DFT results

With r2SCAN+rVV10, we obtain for a 5-layer stack of H-MoTe2 in AbA BcB CaC AbA CaC stacking (site letters run upward through the stack, cations lowercase and anions uppercase) (remark: not checked against measurements) an areal binding energy per interlayer interface of 21.65 meV/Å², a potential step ΔV (upper minus lower vacuum) of -107.5 mV and a vertical electric polarisation P_2D (upwards taken as positive) of -0.952 pC/m.